Computed values

When the Te$_{\mathrm{O}}$ defect in cubic indium sesquioxide (charge 0, atom: O with 4 In at 2.10 to 2.57 Å and 1 Te at 2.68 Å, 2.7 Å from the defect) is calculated with r²SCAN ΔSCF (remark: such values missed their lab check), the E$_{B}$(O 1s) − E$_{B}$(O 1s, perfect crystal) is -0.62 eV, the initial-state contribution to the O 1s core-level shift relative to the perfect crystal is -0.40 eV and the ΔE$_{B}$(O 1s) due to final-state effects (vs. the pristine host) is -0.22 eV.